Computed values

At the r2SCAN+SOC level, a neutral Zr-on-Ti antisite defect in Hf₃ZrTi₂N₆ (space group P4/mmm) (48-atom cell) shows an average DOS within approximately ±0.4 eV of the Fermi level of 0.373 states/eV per atom. According to DFT-HSE06, Ta₂MoCrN₄ (space group P6̄m2) has an average DOS within approximately ±0.4 eV of the Fermi level of 0.354 states/eV per atom. According to optB88-vdW, a substitutional Zr impurity at the La site in double perovskite NaLaFeWO₆ (1 in 4) has an average DOS within approximately ±0.4 eV of the Fermi level of 0.294 states/eV per atom, an electron spin polarization in an energy window around EF of -99.63 %, a cell spin magnetic moment of 15 μB and a largest local spin magnetic moment μ_spin of 3.518 μB. At the DFT-HSE06 level, Ta₄GeS₇ (space group R3m) (far pair) shows an average DOS within approximately ±0.4 eV of the Fermi level of 0.343 states/eV per atom. According to BEEF-vdW, Hf₂RePt (space group Cmmm) has an average DOS within approximately ±0.4 eV of the Fermi level of 0.523 states/eV per atom. At the DFT-PBEsol level, a neutral Ti vacancy (next to 1 Co, 5 Pt, 5 Si and 4 Ti) in Ti₄CoPt₃Si₄ (space group Pm) (24-atom cell) shows an average DOS within approximately ±0.4 eV of the Fermi level of 0.681 states/eV per atom. According to DFT-PBEsol, a neutral Sc vacancy (next to 11 Sc and 1 Ta) in Sc₈Ta (space group I4/mmm) (27-atom cell) has an average DOS within approximately ±0.4 eV of the Fermi level of 1.495 states/eV per atom. At the DFT (LDA) level, InSbO₂ (space group R3̄m) (remark: doubtful) shows an average DOS within approximately ±0.4 eV of the Fermi level of 0.177 states/eV per atom. According to vdW-DF2, BaIr2GaSn (space group P4/nmm) has an average DOS within approximately ±0.4 eV of the Fermi level of 0.470 states/eV per atom. According to vdW-DF-cx, Sr₉LaPd₄In₂ (space group P1) (middle pair) has an average DOS within approximately ±0.4 eV of the Fermi level of 0.635 states/eV per atom. At the DFT-PBEsol level, Fe₅Co₆Si (space group Immm) shows an average DOS within approximately ±0.4 eV of the Fermi level of 0.856 states/eV per atom, an electron spin polarization in an energy window around EF of -55.15 %, a G_VRH of 90.83 GPa, an E_VRH of 238.9 GPa, a largest local spin magnetic moment μ_spin of 2.762 μB and a νH of 0.315. At the DFT-HSE06 level, a neutral Ba vacancy (site 3 of 3) in Ba₅LaO₆ (space group C2/m) (36-atom cell) shows an average DOS within approximately ±0.4 eV of the Fermi level of 0.107 states/eV per atom. At the r2SCAN+SOC level, Ca substituting for Pd in PdIn (space group Pm-3m) (1 in 16) shows an average DOS within approximately ±0.4 eV of the Fermi level of 0.353 states/eV per atom. According to r2SCAN+rVV10, ZrMoTiSe₃Te₃ (space group Cm) has an average DOS within approximately ±0.4 eV of the Fermi level of 0.569 states/eV per atom. At the MGGAC level, WRh3 (space group P63/mmc) shows an average DOS within approximately ±0.4 eV of the Fermi level of 0.717 states/eV per atom. At the r2SCAN+SOC level, a substitutional Zn impurity at the Nb site in β-W-type Nb₃In (1 in 24) shows an average DOS within approximately ±0.4 eV of the Fermi level of 1.010 states/eV per atom.